Within r2SCAN with independent particles and HSE06's gap, at long wavelengths, Zn<sub>6</sub>Ge<sub>3</sub>Se<sub>5</sub>S<sub>7</sub> [P1, #1] is found to have an independent-particle birefringence Δn in the long-wavelength limit of 0.027 and a long-wavelength refractive index (IPA) of 2.49.
Within r2SCAN+rVV10, LiHfCoSn [F-43m, #216] is found to have a crystal density of 10.11 g/cm^3, a decomposition energy ΔE<sub>d</sub> (compound minus competing phases) of 16 meV atom⁻¹ and an atomisation energy per atom of 4.61 eV per atom.
In experiments on SnWO4 (β, cubic, P213), the band gap is 2.6 eV. SnWO<sub>4</sub> [P2/c, #13] was studied in DFT-HSE06, where its calculated minimum vertical gap between the valence and conduction bands equals 3.41 eV and its crystal density equals 6.28 g/cm^3.
Tl<sub>2</sub>Te<sub>2</sub>Se [Pnma, #62] was studied in G₀W₀@r2SCAN (with r2SCAN's spin-orbit coupling added), where its calculated lowest direct G₀W₀ quasiparticle gap including SOC equals 1.15 eV and its calculated G₀W₀+SOC gap difference E<sub>g</sub>(direct) − E<sub>g</sub>(fundamental) equals 0.17 eV.
TlSbP<sub>2</sub>Se<sub>6</sub> [P2<sub>1</sub>, #4] was studied in r2SCAN+rVV10, where its static dielectric constant equals 20.
Within DFT-r2SCAN, ThB2C [Pmma] is found to have a resistivity ρ at 300 K of 16 μΩ cm.
Within DFT-r2SCAN, BaBe<sub>2</sub>B<sub>2</sub>N<sub>4</sub> [Amm2, #38] is found to have a mean atomic volume of 14 A^3/atom.
Within r2SCAN+rVV10, NaMgPO<sub>4</sub> [P2<sub>1</sub>, #4] is found to have a crystal density of 2.62 g/cm^3, a decomposition energy ΔE<sub>d</sub> (compound minus competing phases) of 60 meV atom⁻¹ and an atomisation energy per atom of 5.24 eV per atom.